zinc-blende SiGe, fluorine at an interstitial site paired with a vacancy on the silicon sublattice, atomically ordered alloy, net magnetization 0 μB/cell (q = +1), 1 μB/cell (q = 0) | DD-r²SCAN + one-dimensional multiphonon theory with HSE06 coupling (remark: the same atoms are lower as another defect; the carrier changes its orbital on the way; such values missed their lab check badly, and real capture can be far faster) | hole-capture cross section of the 0 charge state at room temperature, direct multiphonon process: 7e-15 cm²
4H-SiC [P63mc], interstitial O, net spin 1 μB at charge +1 and 0 μB at charge 0, in a metastable form at charge 0 | HSE06 + one-dimensional multiphonon theory (remark: the carrier changes its orbital on the way; from an extrapolated curve; such values missed their lab check badly, and real capture can be far faster) | hole-capture cross section of the 0 charge state at room temperature, direct multiphonon process: 2.2e-17 cm² | hole-capture cross section of the 0 charge state at 150 K, direct multiphonon process: 1.3e-18 cm² | hole-capture cross section of the 0 charge state at 450 K, direct multiphonon process: 9.3e-17 cm² | Cp (300 K, direct multiphonon capture, defect charge q = 0 before capture): 2e-10 cm³/s | thermal activation energy of σp near 300 K, hole capture by the defect in charge state 0: 0.10 eV
beta-Si₃N₄, silver at an interstitial site, M_tot = 1 μ_B at q = -2, M_tot = 0 μ_B at q = -3 | HISS + one-dimensional multiphonon theory with HSE06 coupling (remark: one charge is never the lowest (negative U); the repulsion is overstated; such values missed their lab check badly, and real capture can be far faster) | electron trapping cross-section at room temperature, direct multiphonon mechanism, trap charge -2 before capture: 3.9e-21 cm²
alpha-GaN, tantalum at the gallium position, M_tot = 0 μ_B at q = +2, M_tot = 1 μ_B at q = +1 | HISS + one-dimensional multiphonon theory with HSE06 coupling (remark: from an extrapolated curve; other routes probably dominate; such values missed their lab check badly, and real capture can be far faster) | electron trapping cross-section at room temperature, direct multiphonon mechanism, trap charge +2 before capture: 2.2e-14 cm²
monoclinic HfO2 [P21/c], Li on Hf's site, net spin 3 μB at charge +2 and 2 μB at charge +1 | HSE06 + one-dimensional multiphonon theory (remark: the same atoms are lower as another defect; the spin is unsure; the host also self-traps holes; from an extrapolated curve; such values missed their lab check badly, and real capture can be far faster) | hole-capture cross section of the +1 charge state at room temperature, direct multiphonon process: 5.3e-19 cm² | hole-capture cross section of the +1 charge state at 150 K, direct multiphonon process: 3.7e-21 cm² | hole-capture cross section of the +1 charge state at 450 K, direct multiphonon process: 5.1e-18 cm² | Cp (300 K, direct multiphonon capture, defect charge q = +1 before capture): 3.5e-12 cm³/s | thermal activation energy of σp near 300 K, hole capture by the defect in charge state +1: 0.16 eV
alpha-Al2O3 [R-3c], P on Al's site, net spin 1 μB at charge +1 and 0 μB at charge 0 | r²SCAN + one-dimensional multiphonon theory with HSE06 coupling (remark: one charge is never the lowest (negative U); such values missed their lab check badly, and real capture can be far faster) | hole-capture cross section of the 0 charge state at room temperature, direct multiphonon process: 3.4e-20 cm²
monoclinic ZrO2 [P21/c], Te on O's site, on the O site with 3 Zr neighbours at a mean 2.09 Å, net spin 0 μB at charge +2 and 1 μB at charge +1, in a metastable form at charge +1 | r²SCAN + one-dimensional multiphonon theory with HSE06 coupling (remark: it has rearranged away from the named sites; one charge is never the lowest (negative U); the host also self-traps holes; such values missed their lab check badly, and real capture can be far faster) | hole-capture cross section of the +1 charge state at room temperature, direct multiphonon process: 3.5e-21 cm²
indium gallium zinc oxide InGaZnO₄ [#10], nitrogen at the oxygen position, ordered-cation cell, O site, neighbours 3 In + 1 Zn, d_avg = 2.12 Å, M = 1 μB (q = +4), M = 2 μB (q = +3), metastable at q = +3 | r²SCAN + one-dimensional multiphonon theory with HSE06 coupling (remark: it has rearranged away from the named sites; one charge is never the lowest (negative U); an unsure charge correction; from an extrapolated curve; near or past the s-wave limit, so it only shows fast capture; such values missed their lab check badly, and real capture can be far faster) | electron trapping cross-section at room temperature, direct multiphonon mechanism, trap charge +4 before capture: 1e-11 cm²
beta-Ga₂O₃ [#12], arsenic at the oxygen position, O site, CN = 3 (Ga), d_avg = 1.91 Å, M = 1 μB (q = +2), 0 μB (q = +1), metastable at q = +1 | r²SCAN + one-dimensional multiphonon theory with HSE06 coupling (remark: one charge is never the lowest (negative U); the host also self-traps holes; the repulsion is overstated; such values missed their lab check badly, and real capture can be far faster) | hole-capture cross section of the +1 charge state at room temperature, direct multiphonon process: 6.7e-21 cm²
diamond cubic Si [#227], substitutional chromium, M_tot = 2 μ_B at q = 0, M_tot = 3 μ_B at q = -1 | HSE06 + one-dimensional multiphonon theory (remark: may be a broken-symmetry spin state; from an extrapolated curve; such values missed their lab check badly, and real capture can be far faster) | electron trapping cross-section at room temperature, direct multiphonon mechanism, trap charge 0 before capture: 1.2e-15 cm² | electron trapping cross-section at 150 K, direct multiphonon mechanism, trap charge 0 before capture: 9.5e-16 cm² | electron trapping cross-section at 450 K, direct multiphonon mechanism, trap charge 0 before capture: 1.2e-15 cm² | electron capture coefficient Cn at room temperature by direct multiphonon capture, initial charge state 0: 2.5e-08 cm³/s | local Arrhenius activation energy of the electron-capture cross-section σn at about 300 K, trap charge 0 before capture: 0.00 eV
diamond-cubic Ge, substitutional silicon paired with substitutional nitrogen, M_tot = 1 μ_B at q = 0, M_tot = 0 μ_B at q = -1 | r²SCAN + one-dimensional multiphonon theory with HSE06 coupling (remark: from an extrapolated curve; such values missed their lab check badly, and real capture can be far faster) | electron trapping cross-section at room temperature, direct multiphonon mechanism, trap charge 0 before capture: 4.2e-14 cm²
quartz (SiO₂) [#154], fluorine at the oxygen position, M_tot = 0 μ_B at q = +1, M_tot = 1 μ_B at q = 0 | r²SCAN + one-dimensional multiphonon theory with HSE06 coupling (remark: one charge is never the lowest (negative U); one vibration describes it poorly; from an extrapolated curve; other routes probably dominate; near or past the s-wave limit, so it only shows fast capture; such values missed their lab check badly, and real capture can be far faster) | electron trapping cross-section at room temperature, direct multiphonon mechanism, trap charge +1 before capture: 1.5e-19 cm²
wurtzite AlN [#186], cadmium at the aluminum position, M_tot = 2 μ_B at q = +1, M_tot = 1 μ_B at q = 0 | HSE06 + one-dimensional multiphonon theory (remark: other routes probably dominate; such values missed their lab check badly, and real capture can be far faster) | hole-capture cross section of the 0 charge state at room temperature, direct multiphonon process: 1.1e-17 cm² | hole-capture cross section of the 0 charge state at 150 K, direct multiphonon process: 1.7e-17 cm² | hole-capture cross section of the 0 charge state at 450 K, direct multiphonon process: 8.4e-18 cm² | Cp (300 K, direct multiphonon capture, defect charge q = 0 before capture): 1e-10 cm³/s | thermal activation energy of σp near 300 K, hole capture by the defect in charge state 0: -0.02 eV